First-principles data

the gas-phase reaction TiBr2 → TiBr + Br was studied in ωB97M-V//PBE0-D3(BJ), where its bond dissociation enthalpy at 298 K equals 411.4 kJ mol⁻¹, its Gibbs free energy of reaction at 298 K and 1 bar equals 376 kJ mol⁻¹, its Gibbs free energy of reaction at 500 K and 1 bar equals 350 kJ mol⁻¹ and its Gibbs free energy of reaction at 700 K and 1 bar equals 324 kJ mol⁻¹.